When S replacing O in indium gallium zinc oxide (space group P2/m) (Ga and Zn ordered in rows, charge +3, spin 1/2, on the O site with 3 In and 1 Zn at a mean 2.12 Å, about C1 symmetry, nucleus: O with 2 Zn at 1.85 to 1.97 Å and 1 Ga at 1.86 Å, 3.37 Å from the atom with the most spin) is calculated with HSE06 (remark: this charge is never the stable one), the integrated p spin density inside the atomic PAW sphere is 0.031 electrons.

We ran LDA on r²SCAN+rVV10 geometries on a short-circuited SrRuO₃/BaTiO₃/SrRuO₃ (001) capacitor with a tetragonal P4mm film and RuO₂-terminated electrodes (thickness 21 cation planes, terminated by BaO, SrRuO₃ in the cubic perovskite structure strained to match the ferroelectric, abrupt junctions, single-domain state) (remark: the same calculation in HSE06 missed its lab check; sensitive to spin; a band edge is near the Fermi level in r2SCAN+rVV10, so carriers may spill into the film) and found that its n-type Schottky barrier with polarisation pointing away from the interface is 0.77 eV, its electron SBH at the interface on the head side of the polarization vector is 0.01 eV, its hole injection barrier at the electrode from which the polarization points away is 0.99 eV and its hole barrier height for polarization directed toward the interface is 1.75 eV.

We ran rev-vdW-DF2 on RhCp(CO)2 adsorbed on Rh(111) precovered with 5.1 H per nm² (1.57 nm² surface supercell) and found that its adsorbate net charge from Bader charge analysis is -0.05 e, its adsorption-induced work function change is -0.65 eV and its ω_max of the adsorbate (harmonic) is 3163 cm^-1.

When the gas-phase dissociation SiH2(NHMe2) → SiH2 + HNMe2 is calculated with CCSD(T)//ωB97X-D3(BJ) (remark: not checked against measurements), the 0 K bond dissociation energy is 1.42 eV.

When a free-standing (101) film of 6 cation layers cut from polar orthorhombic (Pca21) Hf0.5Zr0.5O2 (polar axis c, Hf and Zr in alternate planes, with 1 × (OH⁻ added on the positive face and H⁺ added on the negative face) per 37 Å² cell) is calculated with HSE06 on r²SCAN+rVV10 geometries (remark: not checked against measurements; sensitive to the arrangement of H), the vacuum level difference between the polar faces (positive minus negative) is 0.09 eV and the change in ionization potential relative to the bare film (from the bulk VBM, averaged over both surfaces) is -0.78 eV.

When the etch step (*O)2SiF2 + CF2(g) → (*O)SiF2-CF2-*O (CF2 inserting into the Si-O back bond) on F-terminated α-quartz SiO₂(0001) (9.7 F/nm²) (1.44 nm² supercell) is calculated with RPBE//r²SCAN+rVV10 (remark: not checked against measurements), the E_ads = E(surface + reactant) − E(surface) − E(reactant) is 0.11 eV and the product energy relative to the separated reactants is 0.07 eV.

When the reaction RuO(PhEt)* → RuO* + PhEt* on Ru(10-11) (PhEt: ethylbenzene) is calculated with r²SCAN+rVV10//rev-vdW-DF2 (remark: this method puts whole depositions too far uphill), the ΔE of reaction with adsorbates at infinite separation is -0.33 eV.

When the etch step (*Si)2SiBr2 → the surface without it + SiBr2(g) (SiBr2 leaving; once the site has reacted with 1 HBr) on Si(100)-(2×1) passivated with one Br per dimer atom (two per dimer) (surface unit cell of 1.18 nm²) is calculated with rev-vdW-DF2//r²SCAN+rVV10 (remark: r2SCAN+rVV10 missed its lab check on barriers; includes the strain of a crowded layer), the E_a is 1.50 eV, the barrier for the reverse step, starting from the adsorbed products is 0.17 eV and the max_(i<j) (E_j − E_i) along the reaction path, including desorption is 1.83 eV.

We ran r2SCAN on tellurium on the tantalum sublattice at the γ_us configuration for (110) slip by 1/2[1-11] in elemental tantalum (space group Im-3m) (remark: not checked against measurements) and found that its segregation energy at the site closest to the fault plane (negative = bound) is -0.325 eV and its change in fault energy per 1% of sites, estimated for a dilute random solid solution is -0.6 mJ/m².

We ran r²SCAN+rVV10 on the reaction Ru(tmm)(CO)3 → Ru(tmm)(CO)2* + CO (Ru(tmm)(CO)3 = tricarbonyl(trimethylenemethane)ruthenium) at a full inhibitor layer of trimethoxy(propyl)silane (bound by Si(nPr)(OMe)3 + H* → SiC5H13O2* + CH4O; 2.0 per nm²), less one molecule per cell, on amorphous WO3 with 4.1 OH per nm² (a model of tungsten's native oxide) (1.46 nm² cell) (remark: not checked against measurements; one patch of a glass that a learned potential made) and found that its overall reaction energy, separated reactants to separated products is 1.14 eV.

We ran r2SCAN on the Σ99 (771)[1-10] symmetric tilt grain boundary in fcc Al and found that its minimum Al-Al internuclear distance is 2.59 Å.

When LuNi₂Ge₂ (space group I4/mmm) (orientation-averaged, single crystal, diffuse surface scattering (p = 0)) is calculated with RPBE + a Boltzmann size-effect model (remark: not checked against measurements; its bulk resistivity comes from a calculation that missed its lab check), the resistivity at 295 K for a film thickness of 5 nm is 40.0 μΩ cm, the resistivity at 295 K for a film thickness of 10 nm is 33.7 μΩ cm, the resistivity at 295 K for a film thickness of 20 nm is 30.6 μΩ cm and the resistivity at 295 K for a film thickness of 50 nm is 28.8 μΩ cm.

When the reaction HfCpCl3 → Hf(C5H5)Cl2* + Cl* (HfCpCl3 = trichloro(cyclopentadienyl)hafnium) on amorphous HfO2 with 6.7 OH per nm² (1.19 nm² cell) is calculated with r²SCAN+rVV10 (remark: one patch of a glass that a learned potential made), the Bader charge on the reacting O atom in the transition state is -1.30 e and the Bader charge on the reacting Cl atom in the transition state is -0.78 e.

When a pair of neutral N and W atoms in vacuum (head-on approach along the lowest potential curve found, at the stated c.m. energy) is calculated with scalar-relativistic CCSD(T) (remark: not checked against measurements; lacks spin-orbit coupling, which matters here), the r_min(E = 1 eV) is 1.303 Å, the r_min(E = 3 eV) is 1.269 Å, the r_min(E = 10 eV) is 1.182 Å, the r_min(E = 30 eV) is 1.044 Å and the r_min(E = 100 eV) is 0.850 Å.

When the reaction O-H* + MoO2Br2 → O-MoO2Br* + HBr at a full inhibitor layer of (dimethylamino)trimethylsilane (bound by SiMe3(NMe2) + H* → SiC3H9* + C2H7N; 2.7 per nm²), less one molecule per cell, on amorphous Al2O3 with 7.2 OH per nm² (1.11 nm² cell) is calculated with optB88-vdW//r²SCAN+rVV10 (remark: not checked against measurements; one patch of a glass that a learned potential made; the slab has a lower form), the apparent activation energy relative to the separated reactants is -0.84 eV, the activation barrier from the adsorbed state is 0.63 eV, the change in transition-state energy due to the inhibitor (inhibited − uninhibited, most favorable site on each) is 0.11 eV, the reaction energy before product desorption, relative to the separated reactants is -1.08 eV and the overall reaction energy, separated reactants to separated products is -0.61 eV.

We ran HSE06 on r²SCAN geometries on GaAs (F-43m) with Te on 3.7% of the As sites (8.1×10²⁰ cm⁻³) (periodic array of neutral dopants, at the undoped r2SCAN lattice, no spin-orbit coupling) (remark: this method missed its lab check; the sampled k-points may miss some valleys) and found that its blue shift of the absorption edge of the undoped host at the same electron concentration in jellium is 0.783 eV, its electron optical mass in the jellium-doped pure host at equal carrier density is 0.202 m_0 and its unscreened plasma energy E_p of the undoped host with an equal conduction-electron density on a uniform positive background is 2.36 eV.